{"compound": "gaseous InOBr", "system": "name: bromooxoindium", "method": "ωB97M-V//ωB97X-D3(BJ)", "O 2p share of the orbital emptied by vertical ionization [%]": 89, "In 5p share of the orbital emptied by vertical ionization [%]": 7, "root-mean-square radius of the orbital emptied by vertical ionization [Å]": 1.1}
{"compound": "gaseous EtCOOH", "system": "name: propionic acid", "method": "ωB97M-V//ωB97X-D3(BJ)", "O 2p share of the orbital emptied by vertical ionization [%]": 84, "C 2p share of the orbital emptied by vertical ionization [%]": 11, "root-mean-square radius of the orbital emptied by vertical ionization [Å]": 1.4}